| Crystal | System | Method | Remark | Uncorrected ΔE_H vs. stoichiometric interface and H₂ (0 K) [eV per H added] |
|---|---|---|---|---|
| polar Pca2_1 Hf₀.₅Zr₀.₅O₂(001) slab between two RuAl(110) electrodes held at the same potential | 8 cation planes thick, ordered alloy, CsCl-type RuAl strained to fit the film, abrupt single-domain model, polarization counted from cubic fluorite, with 1/2 H added for each outermost cation at its top interface, polarized away from the top interface | PBEsol on r²SCAN+rVV10 geometries | not checked against measurements; includes any change in the interface's reconstruction | -0.69 |